Calculations on TiTc2Al intermetallic (Fm-3m, #225) with DFT-r2SCAN yield a crystallographic density Dx of 7.83 g/cc, a decomposition energy (negative if stable) of 113 meV atom⁻¹, a cohesive energy per atom of 5.61 eV atom⁻¹ and a density of states at the Fermi level of 1.19 per eV per atom.
With r²SCAN+D4, we obtain for SiAs2Te4 (R-3m, #166) a crystallographic density Dx of 6.07 g/cc, a decomposition energy (negative if stable) of 124 meV atom⁻¹ and a density of states at the Fermi level of 0.029 per eV per atom.
With DFT-r2SCAN, we obtain for Sr2AgHg2V3O12 (I41/acd) a crystallographic density Dx of 6.06 g/cc, a decomposition energy (negative if stable) of 33 meV atom⁻¹ and a cohesive energy per atom of 4.96 eV atom⁻¹.
With r²SCAN+rVV10, we obtain for HfOS (P4/nmm, #129) a crystallographic density Dx of 9.37 g/cc, a decomposition energy (negative if stable) of 33 meV atom⁻¹ and a cohesive energy per atom of 7.03 eV atom⁻¹.
Calculations on the yttrium gallium oxide Y4Ga2O9 (P2_1/c, #14) with DFT-r2SCAN yield a crystallographic density Dx of 5.05 g/cc, a decomposition energy (negative if stable) of 29 meV atom⁻¹ and a cohesive energy per atom of 6.46 eV atom⁻¹.
As measured, CeC (phase not stated) has a density of 7.483 g/cm³ (X-ray). With DFT-r2SCAN, we obtain for CeC (P63mc) (no spin) a crystallographic density Dx of 6.18 g/cc and a cohesive energy per atom of 5.89 eV atom⁻¹.
Experimentally, MoTe2 (P63/mmc) has a density of 7.7 g/cm³. Calculations on 3R-MoTe2 with vdW-DF-cx yield a crystallographic density Dx of 7.83 g/cc and a decomposition energy (negative if stable) of 5 meV atom⁻¹.
Calculations on TaOBr2 (Pmmn) with vdW-DF-cx yield a crystallographic density Dx of 6.50 g/cc and a decomposition energy (negative if stable) of -11 meV atom⁻¹.
Calculations on K2InGaSn4 intermetallic (Cc, #9) with DFT-r2SCAN yield a crystallographic density Dx of 5.00 g/cc and a cohesive energy per atom of 2.76 eV atom⁻¹.
Calculations on LuOBr (R-3m, #166) with r²SCAN+rVV10 yield a crystallographic density Dx of 7.65 g/cc, a decomposition energy (negative if stable) of -83 meV atom⁻¹ and a cohesive energy per atom of 6.17 eV atom⁻¹.
With r²SCAN+U, we obtain for the neptunium tungsten oxide NpWO6 (P4, #75) a crystallographic density Dx of 7.02 g/cc and a decomposition energy (negative if stable) of 45 meV atom⁻¹.
With DFT-PBEsol, we obtain for the iron boride FeB2 (Pmmn, #59) a crystallographic density Dx of 5.73 g/cc and a density of states at the Fermi level of 0.24 per eV per atom.
With DFT-r2SCAN, we obtain for KZnGa3P4 (P3m1) a crystallographic density Dx of 3.76 g/cc, a decomposition energy (negative if stable) of 36 meV atom⁻¹ and a cohesive energy per atom of 3.22 eV atom⁻¹.
Calculations on Tl2WO3(TeO3) (P2_13, #198) with DFT-r2SCAN yield a crystallographic density Dx of 8.20 g/cc, a decomposition energy (negative if stable) of 46 meV atom⁻¹ and a cohesive energy per atom of 4.66 eV atom⁻¹.
Calculations on the calcium platinum phosphide Ca3PtP2 (Pnma, #62) with DFT-r2SCAN yield a crystallographic density Dx of 4.60 g/cc, a decomposition energy (negative if stable) of 56 meV atom⁻¹ and a cohesive energy per atom of 4.35 eV atom⁻¹.
Calculations on Na3Ag2AuS3 (Cmcm) with DFT-r2SCAN yield a crystallographic density Dx of 3.84 g/cc, a decomposition energy (negative if stable) of 40 meV atom⁻¹ and a cohesive energy per atom of 3.09 eV atom⁻¹.
With r²SCAN+rVV10, we obtain for Be5Te4S (C2, #5) a crystallographic density Dx of 4.74 g/cc, a decomposition energy (negative if stable) of 43 meV atom⁻¹ and a cohesive energy per atom of 3.83 eV atom⁻¹.
Experimentally, Ru7B3 (P63mc) has a density of 10.789 g/cm³ (X-ray). Calculations on the ruthenium boride Ru7B3 (P6_3mc, #186) with DFT-r2SCAN yield a crystallographic density Dx of 10.84 g/cc, a decomposition energy (negative if stable) of 72 meV atom⁻¹, a cohesive energy per atom of 6.41 eV atom⁻¹ and a density of states at the Fermi level of 0.81 per eV per atom.
With DFT-r2SCAN, we obtain for La4Tl3 intermetallic (I4/mmm, #139) a crystallographic density Dx of 8.47 g/cc, a decomposition energy (negative if stable) of 45 meV atom⁻¹, a cohesive energy per atom of 3.60 eV atom⁻¹ and a density of states at the Fermi level of 0.65 per eV per atom.
With DFT-r2SCAN, we obtain for 1T-LiTiS2 (P-3m1, #164) a crystallographic density Dx of 3.06 g/cc, a decomposition energy (negative if stable) of -31 meV atom⁻¹, a cohesive energy per atom of 4.68 eV atom⁻¹ and a density of states at the Fermi level of 0.31 per eV per atom.
Calculations on the thallium indium sulfide TlInS2 (R-3m, #166) with DFT-r2SCAN yield a crystallographic density Dx of 6.56 g/cc, a decomposition energy (negative if stable) of -18 meV atom⁻¹ and a cohesive energy per atom of 3.30 eV atom⁻¹.
Calculations on Tc7Ni intermetallic (P-6m2, #187) with DFT-r2SCAN yield a crystallographic density Dx of 11.24 g/cc, a decomposition energy (negative if stable) of 36 meV atom⁻¹ and a density of states at the Fermi level of 1.03 per eV per atom.
Measurements on Li3P (hexagonal, P63/mmc) find a density of 1.44 g/cm³ (calculated from X-ray cell). Calculations on the lithium phosphide Li3P (P6_3/mmc, #194) with r²SCAN+rVV10 yield a crystallographic density Dx of 1.62 g/cc, a decomposition energy (negative if stable) of 68 meV atom⁻¹ and a cohesive energy per atom of 2.83 eV atom⁻¹.
Calculations on Pa3Ge (Pm-3m) with DFT-PBEsol yield a crystallographic density Dx of 14.73 g/cc and a density of states at the Fermi level of 2.24 per eV per atom.